{"compound": "V3N2 (vanadium nitride)", "space_group": "R-3c, rhombohedral", "system": "sulfur interstitial (S_i)", "method": "r²SCAN", "remark": "with one N atom pushed out of its site, with the framework broken", "S binding energy (one added atom) [eV]": -2.17}
{"compound": "Co3InSnS2", "space_group": "R-3m", "method": "r2SCAN+rVV10", "bulk modulus B [GPa]": 120}
{"compound": "calcite-type ZnCO3", "method": "a fit to the RPA's screening (on r2SCAN's bands)", "range-separation parameter of the model dielectric function [Å⁻¹]": 1.52}
{"compound": "NiTaO4 (nickel tantalum oxide)", "space_group": "I4_1md, tetragonal", "method": "r2SCAN+U", "maximum local moment m_max [μB]": 1.17, "saturation magnetisation μ_0M_s [T]": 0.18, "lowest energy among non-FM spin configurations, referenced to FM [meV per magnetic atom]": 38}
{"compound": "CeHf3O8 (cerium hafnium oxide)", "space_group": "P-1, triclinic", "method": "HSE06", "calculated min. direct gap [eV]": 4.08, "calculated band gap in the presence of spin-orbit coupling [eV]": 3.97, "crystal density [g/cm3]": 9.10, "formation energy ΔEcp relative to the most competing phases [meV per atom]": 53}
{"compound": "Nb4ZnSi", "space_group": "P4/mcc", "method": "r²SCAN", "modulus of rigidity (G) [GPa]": 107, "modulus of elasticity in tension [GPa]": 269}
{"compound": "MgF2 (magnesium fluoride)", "space_group": "Pbcn, orthorhombic", "method": "HSE06", "calculated band-gap energy [eV]": 9.66, "measured": "MgF2 (P42/mnm): optical gap 11.8 eV (single crystal, approximate one-photon absorption edge)"}
{"compound": "Ti8NH2", "space_group": "P-3m1, trigonal", "method": "r²SCAN", "Wulff shape elongation": 1.04, "flatness of the minimum-surface-energy crystal shape": 1, "proportion of the equilibrium particle surface occupied by the dominant facet type [%]": 25, "Wulff-shape surface energy Σγ_hkl A_hkl/ΣA_hkl [J/m^2]": 1.87, "nanoparticle formation energy (size 5 nm) [eV atom⁻¹]": -0.306, "Wadell sphericity of the Wulff polyhedron": 0.96}
{"compound": "Zr3C2Bi", "space_group": "P6_3/mmc, hexagonal", "method": "r²SCAN", "bulk modulus B [GPa]": 147}
{"compound": "Li2SrI4 (lithium strontium iodide)", "space_group": "Cmmm, orthorhombic", "method": "r2SCAN+rVV10", "calculated band-gap energy [eV]": 4.24}
{"compound": "ZnCdTeSe", "space_group": "R3m, rhombohedral", "method": "r2SCAN+rVV10", "formation enthalpy [eV atom⁻¹]": -0.64}
{"compound": "ScMoO4", "space_group": "C2/m", "method": "DD-RSH-CAM with spin-orbit coupling", "calculated DD-RSH-CAM direct–fundamental gap difference Eg,dir − Eg [eV]": 0.19}